Simulation summary

## m-hafnium dioxide, O_i-O_i associate, charge +1, at a 3-fold site of O, C1 symmetry, atom: the defect's O with the shorter distance to its nearest O, with 1 O and 3 Hf as neighbours
r²SCAN results
single-atom (Einstein) wavenumber (stiffest axis, with all other atoms held): 659 cm-1
single-atom (Einstein) wavenumber (middle axis, with all other atoms held): 469 cm-1
single-atom (Einstein) wavenumber (softest axis, with all other atoms held): 302 cm-1

## 4H-SiC (P63mc), Ga on Si's site next to interstitial O, 4H polytype, charge +1, Cs symmetry, atom: the defect's O, with 1 C, 1 Si and 1 Ga as neighbours
r²SCAN results
single-atom (Einstein) wavenumber (stiffest axis, with all other atoms held): 967 cm-1
single-atom (Einstein) wavenumber (middle axis, with all other atoms held): 520 cm-1
single-atom (Einstein) wavenumber (softest axis, with all other atoms held): 269 cm-1

## α-quartz silicon dioxide, C_O-Sn_Si associate, charge -1, C1 symmetry, atom: the defect's C, with 1 Si and 1 Sn as neighbours
r²SCAN results
single-atom (Einstein) wavenumber (stiffest axis, with all other atoms held): 858 cm-1
single-atom (Einstein) wavenumber (middle axis, with all other atoms held): 549 cm-1
single-atom (Einstein) wavenumber (softest axis, with all other atoms held): 272 cm-1

## corundum (aluminium oxide), Si_Al, charge +1, C3 symmetry, atom: the defect's Si, with 6 O as neighbours
PBEsol at r²SCAN's lattice results
single-atom (Einstein) wavenumber (stiffest axis, with all other atoms held): 524 cm-1

## diamond cubic Si (Fd-3m), N on Si's site, charge +1, Td symmetry, atom: the defect's N, with 4 Si as neighbours
RPBE at r²SCAN's lattice results
single-atom (Einstein) wavenumber (stiffest axis, with all other atoms held, 64-site cell, one k-point): 410 cm-1

## β-trisilicon tetranitride (P63/m, no. 176), C_N-C_Si associate, charge -1, Cs symmetry, atom: one of the defect's two C, with 1 C and 2 N as neighbours
r²SCAN results
remark: further local modes may be missing
single-atom (Einstein) wavenumber (stiffest axis, with all other atoms held): 1169 cm-1
single-atom (Einstein) wavenumber (middle axis, with all other atoms held): 866 cm-1
single-atom (Einstein) wavenumber (softest axis, with all other atoms held): 562 cm-1

## HfZrO4 (Pc), Mg on Hf's site next to interstitial H, polar orthorhombic phase, Hf and Zr in alternate (001) planes, charge -1, C1 symmetry, atom: the defect's H, with 1 O and 1 Zr as neighbours
r²SCAN results
single-atom (Einstein) wavenumber (stiffest axis, with all other atoms held): 3536 cm-1
single-atom (Einstein) wavenumber (middle axis, with all other atoms held): 870 cm-1
single-atom (Einstein) wavenumber (softest axis, with all other atoms held): 667 cm-1